We ran r²SCAN+rVV10 shifted to the HSE06 gap on Na6MnTe4 in P63mc and found that its RI at 589 nm (polarization ⊥ c) is 2.38 and its refractive index at 589 nm for light polarized along c is 2.39.
When monoclinic CeAgF₅ in No. 15 is calculated with r²SCAN shifted to the HSE06 gap, the refractive index at 589 nm for light polarized along c is 1.59, the refractive index nb at 589 nm is 1.81 and the n(589 nm) for E ⊥ bc is 2.12.